First-principles data

HSE06 ΔSCF on r²SCAN+rVV10 geometries gives a C atom (in C2H4O2; bonded to 3 H and C) of reacted acetic acid (turned into C3H7O2 (with CH3 from the slab, on Si)) on amorphous SiO2 with 2.1 OSiMe3 and 2.1 OH per nm² (coverage 0.69 per nm²) (remark: not checked against measurements; one small patch, and a learned potential made the glass; the surface is metastable, as it has a lower form; other products may be lower) a C 1s binding energy shift relative to C bonded to 3 H and C in gas-phase AcOH of -1.90 eV.